Simulation summary

- one Na atom on free-standing monolayer 1H-WS2 with two S vacancies, one in each face and as close as they can be, where it lands: r²SCAN+rVV10 nearest-neighbor Na–S distance 3.21 angstrom